Simulation summary

Within r2SCAN+rVV10, amorphous Ge60Ta40 oxide (remark: a learned potential made the glass) is found to have a mean Born charge (Ge) of 3.63 e, a mean Born charge (O) of -2.04 e and a mean Born charge (Ta) of 5.65 e.

Within r2SCAN+rVV10, amorphous Al39B38Si23 oxynitride with 47% N (remark: a learned potential made the glass) is found to have a mean Born charge (Al) of 2.80 e, a mean Born charge (B) of 2.02 e, a mean Born charge (N) of -2.13 e, a mean Born charge (O) of -1.85 e and a mean Born charge (Si) of 3.21 e.

Within r2SCAN+rVV10, Al0.73Si0.22Ba0.05O1.585 glass (remark: a learned potential made the glass) is found to have a mean Born charge (Al) of 2.72 e, a mean Born charge (Ba) of 2.65 e, a mean Born charge (O) of -1.77 e and a mean Born charge (Si) of 3.12 e.

Within r2SCAN+rVV10, In0.4Sn0.34Si0.26O1.8 glass (remark: a learned potential made the glass) is found to have a mean Born charge (In) of 3.31 e, a mean Born charge (O) of -1.97 e, a mean Born charge (Si) of 3.33 e and a mean Born charge (Sn) of 4.00 e.

Si0.63Ge0.26Nb0.11O2.055 glass was studied in r2SCAN+rVV10 (remark: a learned potential made the glass), where its mean Born charge (Ge) equals 3.33 e, its mean Born charge (Nb) equals 4.48 e, its mean Born charge (O) equals -1.69 e and its mean Born charge (Si) equals 3.37 e.

Within r2SCAN+rVV10, Ga0.63Zn0.32Sn0.05O1.365 glass (remark: a learned potential made the glass) is found to have a mean Born charge (Ga) of 2.91 e, a mean Born charge (O) of -1.98 e, a mean Born charge (Sn) of 3.85 e and a mean Born charge (Zn) of 2.13 e.

Within r2SCAN+rVV10, Zr0.87Hf0.13Ox glass (remark: a learned potential made the glass) is found to have a mean Born charge (Hf) of 5.15 e, a mean Born charge (O) of -2.60 e and a mean Born charge (Zr) of 5.20 e.

Within r2SCAN+rVV10, amorphous Si83Zr17 oxide (remark: a learned potential made the glass) is found to have a mean Born charge (O) of -1.73 e, a mean Born charge (Si) of 3.31 e and a mean Born charge (Zr) of 4.31 e.

Y0.39Hf0.31Al0.3O1.655 glass was studied in r2SCAN+rVV10 (remark: a learned potential made the glass), where its mean Born charge (Al) equals 2.85 e, its mean Born charge (Hf) equals 4.69 e, its mean Born charge (O) equals -2.29 e and its mean Born charge (Y) equals 3.76 e.

Sn0.47In0.44W0.09O1.87 glass was studied in r2SCAN+rVV10 (remark: a learned potential made the glass), where its mean Born charge (In) equals 3.39 e, its mean Born charge (O) equals -2.11 e, its mean Born charge (Sn) equals 4.13 e and its mean Born charge (W) equals 5.84 e.

Sn0.59Al0.25Ga0.16O1.795 glass was studied in r2SCAN+rVV10 (remark: a learned potential made the glass), where its mean Born charge (Al) equals 2.96 e, its mean Born charge (Ga) equals 3.06 e, its mean Born charge (O) equals -2.03 e and its mean Born charge (Sn) equals 4.08 e.

Within r2SCAN+rVV10, As0.22Se0.78 glass (remark: a learned potential made the glass) is found to have a mean Born charge (As) of 1.73 e and a mean Born charge (Se) of -0.49 e.